Computed values

r2SCAN+rVV10 with HSE06 band edges predicts that BaZrO₃(100) grown on PbS(100) has a valence offset (film less substrate) of -2.33 eV and a conduction offset (film less substrate) of 1.90 eV.
r2SCAN+rVV10 with HSE06 band edges gives MoS₂ monolayer on a Tl(0001) electrode (remark: this method failed a lab check: a barrier's change between two contacts, against spectra) an electron barrier of 0.219 eV and a hole barrier of 1.86 eV.